Computed values

## Ru(0001), film 10.6 angstroms in thickness
DFT (PBEsol) results
calculated electronic band gap: 0.00 eV
expt.: bulk Ru (hexagonal, P63/mmc): band gap 0 eV (a metal, no gap)

## zinc-blende CdSe(110) (F-43m), film 6.5 angstroms in thickness
HSE06@PBE results
calculated electronic band gap: 2.27 eV
expt.: bulk CdSe (zincblende, F-43m): band gap 1.67 eV

## diamond (C), (111)-oriented surface, hydrogen-terminated film, 4.1 Å thick
HSE06 hybrid DFT results
calculated electronic band gap: 3.84 eV
expt.: bulk C (diamond, Fd-3m): band gap 5.33 eV (indirect)

## MoWTe2Se2, two-dimensional structure
rev-vdW-DF2 results
calculated electronic band gap: 1.33 eV